Crystal & Case & Method & Remark & Result \\
\hline
one N atom on free-standing graphene with a divacancy whose 4 rim atoms each carry one H & in the landing configuration & HSE06-D3(BJ) on r2SCAN+rVV10 geometries & an electronic state is unsure & net spin moment 1 μB; size of the largest atomic moment that opposes the main one (in its PAW sphere) 0.16 μB; size of the largest atomic moment (in its PAW sphere) 0.58 μB \\
N_O near the a-HfO₂/a-In₃GaZn₂O₈ interface & site with 1 Ga, 2 In and 1 Zn neighbors in amorphous In₃GaZn₂O₈, 6.4 Å away from interface 1 & HSE06 & one site in one model & net spin moment (charge state +1) 0.00 μB; length of the N atom's shortest bond, to O (charge state +1) 1.507 Å; intrinsic atomic orbital (IAO) charge of the N atom (charge state +1) -0.70 e \\
Si on Ga's site with added H near the interface of SiO2 on the polar faces of GaN & interface 1 (SiO₂ on Ga-polar GaN(0001)), 3.3 Å into the GaN & HSE06 & one site in one model & net spin moment (charge state 0) 0.00 μB \\
interstitial hydrogen close to the interface of a-HfO₂ on 1L WSe₂ & depth 0.4 Å in 1L-WSe₂ (from interface 2), 1 O neighbours at q = +1, 2 Hf neighbours at q = -1 & HSE06+D3(BJ) & one site in one model & net spin moment (charge state +1) 0.00 μB; length of the H atom's shortest bond, to O (charge state +1) 0.957 Å; intrinsic atomic orbital (IAO) charge of the H atom (charge state +1) 0.36 e \\
one C atom on free-standing pristine monolayer 1H-WSe2 & where it lands & RPBE-D3(0) on r2SCAN+rVV10 geometries & - & net spin moment 2 μB \\
interfacial N dangling bond backed by three Al, with F added, in Al₂O₃/Al₀.₂₅Ga₀.₇₅N(0001) & interface 2 (Al₂O₃ on N-polar Al₀.₂₅Ga₀.₇₅N(0001̄)), 1.3 Å into the Al₀.₂₅Ga₀.₇₅N & HSE06 & one site in one model & net spin moment (charge state 0) 0.00 μB; length of the F atom's shortest bond, to N (charge state 0) 1.456 Å; intrinsic atomic orbital (IAO) charge of the F atom (charge state 0) -0.21 e \\
missing O atom with Se added, near the boundary of amorphous SiO₂ on amorphous InGaZnO₄ & 0.8 Å deep in a-InGaZnO₄, measured from interface 1 & HSE06 & one site in one model & net spin moment (charge state +1) 1 μB; length of the Se atom's shortest bond, to Si (charge state +1) 2.313 Å; intrinsic atomic orbital (IAO) charge of the Se atom (charge state +1) 0.02 e; largest Hirshfeld spin of one atom, on Se (charge state +1) 0.63 μB \\
Se-substitutional Sb in freestanding ML GaSe & - & HSE06 & such sites, shapes and spins missed their lab check & net spin moment (charge +1) 0.0 μB; distance from the Sb atom to its nearest neighbour, Se (charge +1) 2.62 Å; Bader charge of the Sb atom (charge +1) -0.05 e; net spin moment (charge 0) 1 μB; distance from the Sb atom to its nearest neighbour, Ga (charge 0) 2.59 Å; Bader charge of the Sb atom (charge 0) -0.27 e \\
aluminum substituting for tin in a free-standing black-phosphorus-like puckered SnS monolayer & - & HSE06 & such sites, shapes and spins missed their lab check & net spin moment (charge -1) 0.0 μB; distance from the Al atom to its nearest neighbour, S (charge -1) 2.24 Å; Bader charge of the Al atom (charge -1) 2.32 e \\
V_Si defect in the near-interface region of SiO₂-on-Si₀.₇₅Ge₀.₂₅(001) with Si₀.₇₅Ge₀.₂₅ pseudomorphically strained to Si & 2.2 Å into Si₀.₇₅Ge₀.₂₅ from interface no. 1, site having 1 Ge and 3 Si atoms as bonding partners & HSE06 & one site in one model & net spin moment (charge state -2) 0.00 μB; shortest distance across the vacancy, Si-Ge (charge state -2) 2.56 Å \\
an N dangling bond (backed by two Si) with added H near the interface of Si3N4 on the polar faces of Al0.25Ga0.75N & 2.8 Å into the amorphous Si3N4 from interface 1, the metal face, (0001), of Al0.25Ga0.75N against Si3N4 & HSE06 & one site in one model & net spin moment (charge state +1) 1 μB; largest Hirshfeld spin of one atom, on N (charge state +1) 0.61 μB \\
one B atom on free-standing monolayer 1H-WS2 with one S vacancy in the upper face & at the transition state for passing through & rev-vdW-DF2 on r2SCAN+rVV10 geometries & bonds of the sheet break open & net spin moment 1 μB \\
molybdenum vacancy near the interface of amorphous HfO₂ on monolayer MoS₂ & monolayer MoS₂ side of interface 1, 3.0 Å in, site with 6 S neighbours & HSE06+D3(BJ) & one site in one model; the carrier is trapped on other atoms nearby & net spin moment (charge state 0) 2 μB; shortest distance across the vacancy, S-S (charge state 0) 2.85 Å; largest Hirshfeld spin of one atom, on Mo (charge state 0) 0.36 μB \\
adatom of Cl on free-standing monolayer ZrNCl (β) & - & HSE06 & such sites, shapes and spins missed their lab check & net spin moment (charge 0) 1 μB; net spin moment (charge -1) 0.0 μB \\
missing O atom with F added, near the boundary of amorphous HfO₂ on amorphous Al₂O₃ & 5.0 Å deep in a-Al₂O₃, measured from interface 1 & HSE06 & one site in one model & net spin moment (charge state +1) 0.00 μB; length of the F atom's shortest bond, to Al (charge state +1) 1.815 Å; intrinsic atomic orbital (IAO) charge of the F atom (charge state +1) -0.47 e \\
one S atom on free-standing graphene with a trivacancy & at the saddle point for passage through the sheet & HSE06-D3(BJ) on r2SCAN+rVV10 geometries & bonds of the sheet break open; the top is a crossing of two spin states, not a saddle & net spin moment 2 μB \\
4H-decorated Si vacancy near the Si₃N₄/Si(001) interface & z = 3.8 Å into Si, with z = 0 at interface 1 & HSE06 & one site in one model & net spin moment (charge state +2) 0.00 μB \\
N on Si's site near the interface of SiO2 on Si(001) & 1.4 Å into the Si from interface 2, at a site bonded to 4 Si & HSE06 & one site in one model & net spin moment (charge state +1) 0.00 μB; length of the N atom's shortest bond, to Si (charge state +1) 1.813 Å; intrinsic atomic orbital (IAO) charge of the N atom (charge state +1) -1.03 e \\
an O vacancy with added NH near the interface of orthorhombic HfO2(100) on amorphous SiO2 & 0.7 Å into the orthorhombic HfO2 from interface 1 & HSE06 & one site in one model; the passivant doesn't stay bonded at the defect; its depth differs with its charge & net spin moment (charge state +6) 0.00 μB \\
a Ga dangling bond (backed by three N) with added CH3 near the interface of Si3N4 on the polar faces of GaN & 0.6 Å into the GaN from interface 1, the Ga face, (0001), of GaN against Si3N4 & HSE06 & one site in one model; its depth differs with its charge & net spin moment (charge state 0) 0.00 μB \\
P on Si's site with added H near the interface of nitrided SiO2 on 4H-SiC(11-20) & 2.2 Å into the 4H-SiC from interface 1 & HSE06 & one site in one model; its depth differs with its charge & net spin moment (charge state +2) 0.00 μB \\
one Cl atom interacting with a free-standing 1H-WS₂ monolayer containing one V_S on its top face & at the saddle point for passage through the sheet & HSE06-D3(BJ) on r2SCAN+rVV10 geometries & bonds of the sheet break open & net spin moment 1 μB; calculated gap between the filled and empty levels at Γ (in a periodic sheet of 80 atoms) 0.66 eV \\
a Si vacancy with added 2 H near the interface of Si4O5N2 on Si(001) & 1.0 Å into the Si from interface 1 & HSE06 & one site in one model & net spin moment (charge state +2) 0.00 μB \\
oxygen vacancy near the a-La₂O₃/a-SiO₂ interface & within a-La₂O₃, 2.2 Å beyond interface 2, first shell of 4 La & HSE06 & one site in one model & net spin moment (charge state 0) 0.00 μB; shortest distance across the vacancy, La-La (charge state 0) 3.85 Å; largest Hirshfeld spin of one atom, on La (charge state 0) -0.19 μB \\
Si dangling bond (backed by three Si) with added NH₂ near the Si₂N₂O/Si(001) interface & z = 1.0 Å into Si, with z = 0 at interface 2 & HSE06 & one site in one model; the passivant also bonds to other atoms; its depth differs with its charge & net spin moment (charge state 0) 0.00 μB \\
Ca on Ga's site with added H near the interface of Al2O3 on GaN(0001) & interface 1 (Al₂O₃ on Ga-polar GaN(0001)), 3.3 Å into the GaN & HSE06 & one site in one model & net spin moment (charge state +1) 1 μB; largest Hirshfeld spin of one atom, on N (charge state +1) 0.56 μB \\
interstitial H near the Ge(110)/GeO₂ interface & depth of 1.3 Å in amorphous GeO₂ from interface 2, 1 O neighbor(s) in charge state +1, 1 O neighbor(s) in charge state -1 & HSE06 & one site in one model & net spin moment (charge state +1) 0.00 μB; length of the H atom's shortest bond, to O (charge state +1) 1.016 Å; intrinsic atomic orbital (IAO) charge of the H atom (charge state +1) 0.40 e \\
interstitial H near the interface of SiO2 on relaxed Si0.25Ge0.75(001) & site in a-SiO₂ at 1.2 Å from interface no. 2, bound to 1 Ge in the +1 state and to 1 Si in the -1 state & HSE06 & one site in one model; its rebonding leaves an atom further out short of a bond & net spin moment (charge state 0) 1 μB; length of the H atom's shortest bond, to Ge (charge state 0) 1.536 Å; intrinsic atomic orbital (IAO) charge of the H atom (charge state 0) -0.07 e; largest Hirshfeld spin of one atom, on Ge (charge state 0) 0.46 μB \\
As vacancy near the pseudomorphic Al₀.₂₅Ga₀.₇₅As/GaAs(001) interface & 2.1 Å into Al₀.₂₅Ga₀.₇₅As from interface no. 1, site having 1 Al and 3 Ga atoms as bonding partners & HSE06 & one site in one model & net spin moment (charge state +1) 0.00 μB; shortest distance across the vacancy, Al-Ga (charge state +1) 3.00 Å \\
an N vacancy near the interface of amorphous Al2O3 on amorphous Si3N4 & 1.2 Å into the amorphous Si3N4 from interface 2, at a site bonded to 3 Si & HSE06 & one site in one model & net spin moment (charge state -1) 0.00 μB; shortest distance across the vacancy, Si-Si (charge state -1) 2.33 Å \\
interstitial oxygen near the interface between amorphous Al₂O₃ and bixbyite In₂O₃(001) & 0.0 Å into the amorphous Al2O3 from interface 2, bonded to 2 Al + 1 O at charge +2, bonded to 4 In at charge -2 & HSE06 & one site in one model & net spin moment (charge state +2) 0.00 μB; length of the O atom's shortest bond, to O (charge state +2) 1.468 Å; intrinsic atomic orbital (IAO) charge of the O atom (charge state +2) -0.44 e \\
an N vacancy near the interface of HfO2 on GaN(0001) & 6.2 Å into the GaN from interface 2, the N face, (000-1), of GaN against HfO2, at a site bonded to 4 Ga & HSE06 & one site in one model & net spin moment (charge state -1) 0.00 μB; shortest distance across the vacancy, Ga-Ga (charge state -1) 2.66 Å \\